Calculated properties

Crystal	Space group	Theory	Remark	Density of electronic states g(E) within roughly 0.4 eV on either side of the Fermi level [states/eV per atom]	Spin polarisation of the electronic states near the Fermi level [%]	Highest spin moment of any atom [μB]	Magneto-crystalline anisotropy energy per atom (positive values indicate an easy axis) [meV atom⁻¹]	K_MCA (> 0 for an easy axis) [MJ/m³]	M_orb for the most magnetic atomic species [μB]
Mn₃CoSe₄	No. 215	PBEsol	not the ground state; doubtful	0.884	6.56	3.837	0.000	0.000	0.016